## Ti2RhPtGe2 (P-6m2)
HSE results
remark: without LO-TO splitting
highest zone-center phonon frequency: 281 cm-1

## Cd3Se2Te (Pmm2)
GGA-PBEsol results
remark: without LO-TO splitting
highest zone-center phonon frequency: 188 cm-1

## Al6P2AsSb3 (P3m1)
r²SCAN results
remark: without LO-TO splitting
highest zone-center phonon frequency: 439 cm-1

## Cu2ZnSiS2Se2 (Fmm2), -3% biaxial strain in the (001) plane, other dimensions held
MACE-MPA-0 (machine-learned potential) results
remark: without LO-TO splitting
highest zone-center phonon frequency: 456 cm-1

## rhombohedral In7PAs6 (R3m, #160), external pressure of 2 GPa
CHGNet 0.3.0 (machine-learned potential) results
remark: without LO-TO splitting
highest zone-center phonon frequency: 222 cm-1

## rhombohedral HgHfF6 (R-3, #148)
r²SCAN results
remark: doubtful: it relaxed to a cell whose proportions differ from the given one's by over 8%; without LO-TO splitting
highest zone-center phonon frequency: 618 cm-1

## orthorhombic Ba2Br5 (Ibam, #72)
GGA-PBEsol results
remark: without LO-TO splitting
highest zone-center phonon frequency: 155 cm-1

## tetragonal LaIn2Al (P4/mmm, #123)
PET-OMAD-S (machine-learned potential) results
remark: without LO-TO splitting
highest zone-center phonon frequency: 184 cm-1